1. trigonal Rb$_3$YB$_2$O$_6$ in P$\bar{3}$m1: an optimally tuned hybrid with spin-orbit coupling calculated E$_g$ 5.98 eV
2. tetragonal Cu$_3$Pd$_2$ in P4/mmm: r²SCAN shear modulus G 49 GPa, elastic modulus 133 GPa
3. orthorhombic Ga$_6$Co$_5$ in Immm, (123) surface: r²SCAN surface formation energy 1.54 J/m2
4. Sr3Ga2O6 in I4/mmm, V on Ga's site: r2SCAN, against HSE06's band edges energy separation between the deepest defect level and the nearest band edge 0.87 eV
5. triclinic As$_{16}$S$_{17}$ in P1, vanadium at the As position: the study of a defect (r2SCAN+rVV10, against HSE06's band edges) defect formation energy E$_f$ (E$_F$ at midgap, most favorable chemical potentials) 1.43 eV
6. monoclinic VPrO$_3$ in P2$_1$/c: r2SCAN+U bulk modulus B 183 GPa
7. monoclinic CsV$_3$O$_8$ (caesium trivanadate) in P2$_1$/m: r²SCAN single-particle level of the hole polaron measured from the VBM 1.45 eV, stabilisation energy of the self-trapped hole relative to the delocalised hole 0.56 eV, O-centered hole polaron level depth 1.45 eV
8. monoclinic SnHgAg$_2$TeS$_3$ in Cm: r2SCAN+rVV10 shear modulus G 13 GPa, elastic modulus 35 GPa
9. orthorhombic Bi$_2$Ag$_2$La in Cmcm, (131) surface: r2SCAN+rVV10 work function Φ 3.88 eV
10. monoclinic GaSrSbO$_5$ in C2/c: r²SCAN cell volume per atom 13.5 Å^3/atom
11. monoclinic AgGeSiP$_3$ in Cc: HSE06 calculated E$_g$^dir 0.88 eV, calculated E$_g$ (with SOC) 0.57 eV, crystallographic density D$_x$ 4.15 g/cc, energy relative to the most stable decomposition products 32 meV per atom
12. triclinic VSnO$_4$ in P$\bar{1}$: r2SCAN+U cell volume per atom 10.8 Å^3/atom